DFT results

## ordered Sn0.5Ge0.5O in #129, -3% equibiaxial strain in (001)
HSE06@PBE results
computed VBM–CBM gap: 0.78 eV

## PX-phase PTO
DFT (PBEsol) results
computed VBM–CBM gap: 2.33 eV